In2STeSe in Cc by PBEsol -> volume 29.9 Å³ per atom